First-principles data

Q: What does r2SCAN give for LaPdCu$_2$Ga$_2$ (space group #65)?
A: The average Bader charge of La is 1.50 e, the average Bader charge of Pd is -0.80 e, the average Bader charge of Cu is -0.36 e and the average Bader charge of Ga is 0.01 e.